Compound & Symmetry & Functional & Density of states N(E) averaged over approximately E_F ± 0.2 eV [states/eV per atom] \\
\hline
HfNbSi2As2 & P4mm & WC & 0.260 \\